Hf6FeGa2 (P-62m) by r²SCAN -> shear modulus 58 GPa, Young's modulus 150 GPa
Ta$_6$RhAu (Pm$\bar{3}$) by r²SCAN -> shear modulus 104 GPa, Young's modulus 271 GPa
Pt$_2$AgGa (P4/mmm) by r²SCAN -> shear modulus 67 GPa, Young's modulus 180 GPa
gadolinium molybdate (C2/c) by r²SCAN -> shear modulus 29 GPa, Young's modulus 78 GPa
LiSc$_3$O$_4$ (Pm$\bar{3}$m) by r²SCAN -> shear modulus 123 GPa, Young's modulus 303 GPa
SrPo (Fm-3m) by r²SCAN -> shear modulus 20 GPa, Young's modulus 49 GPa
MgAgIn$_2$ (P4/mmm) by r²SCAN -> shear modulus 9 GPa, Young's modulus 26 GPa
Ti$_2$Nb$_3$Mo$_4$ (I4/mmm) by r²SCAN -> shear modulus 21 GPa, Young's modulus 61 GPa
Sc$_3$VO (P4/mmm) by r²SCAN -> shear modulus 58 GPa, Young's modulus 145 GPa
SrGa$_2$As$_2$ (P2/m) by r²SCAN -> shear modulus 41 GPa, Young's modulus 99 GPa
ScPd (Pm$\bar{3}$m) by r²SCAN -> shear modulus 40 GPa, Young's modulus 107 GPa
Ti$_3$RhC$_2$ (P6$_3$/mmc) by r²SCAN -> shear modulus 96 GPa, Young's modulus 251 GPa
calcium ferrite-type magnesium aluminum oxide by r²SCAN -> shear modulus 133 GPa, Young's modulus 331 GPa; vs measured: MgAl2O4 (Fd-3m): Young's modulus = 273 GPa (ceramic); MgAl2O4 (spinel, Fd-3m): shear modulus = 107.2 GPa (single crystal, 298 K, Hill average from single-crystal elastic constants, ultrasonic pulse)
Sr$_4$Ta$_2$O$_9$ (P$\bar{3}$c1) by r2SCAN+rVV10 -> shear modulus 43 GPa, Young's modulus 115 GPa
DyCuOSe (P4/nmm) by r²SCAN -> shear modulus 41 GPa, Young's modulus 108 GPa
La$_2$SnAs (Cmcm) by r2SCAN+rVV10 -> shear modulus 35 GPa, Young's modulus 89 GPa
barium trisulfide (Aea2) by r2SCAN+rVV10 -> shear modulus 7 GPa, Young's modulus 21 GPa
Zn$_2$Sc$_2$O$_5$ (R3m) by r²SCAN -> shear modulus 56 GPa, Young's modulus 150 GPa
LiEuSn (Pnma) by r²SCAN -> shear modulus 23 GPa, Young's modulus 56 GPa
Zn$_5$TeSe$_4$ (I$\bar{4}$) by r²SCAN -> shear modulus 29 GPa, Young's modulus 75 GPa
ScTi$_2$Al$_5$ (P4/mmm) by PBEsol -> shear modulus 71 GPa, Young's modulus 172 GPa
BaRh$_2$Ge$_2$ (I4/mmm) by r²SCAN -> shear modulus 43 GPa, Young's modulus 108 GPa
Ca$_3$Ag$_2$Al$_7$ (R$\bar{3}$m) by r²SCAN -> shear modulus 46 GPa, Young's modulus 114 GPa
TlSn$_2$Se$_3$ (Immm) by r2SCAN+rVV10 -> shear modulus 17 GPa, Young's modulus 47 GPa
Co$_5$Ni$_3$ (Cmmm) by r²SCAN -> shear modulus 73 GPa, Young's modulus 197 GPa
ThHg$_6$ (P4/mmm) by r²SCAN -> shear modulus 19 GPa, Young's modulus 52 GPa
VCoB3 (Cmcm) by r²SCAN -> shear modulus 224 GPa, Young's modulus 540 GPa
SrC$_6$ (P6$_3$/mmc) by r²SCAN -> shear modulus 97 GPa, Young's modulus 238 GPa
As3Te2 (R-3m) by r2SCAN+rVV10 -> shear modulus 14 GPa, Young's modulus 37 GPa
ZrPtGe (Pnma) by r²SCAN -> shear modulus 89 GPa, Young's modulus 229 GPa
NaCu(SO$_4$)F (C2/c) by r2SCAN+U -> shear modulus 27 GPa, Young's modulus 70 GPa
SiNCl (Pca2$_1$) by r²SCAN -> shear modulus 24 GPa, Young's modulus 56 GPa